DFT results

Calculations on NbW2RuO8 [Cmmm, #65] (at 12 GPa) with DFT-r2SCAN yield an average volume per atom of 10.8 A^3/atom.
With DFT-PBEsol, we obtain for Ti2PbBaO6 [Amm2, #38] (on the lattice of BaPbZr2O6) a conduction-band effective mass of 1.32 m₀.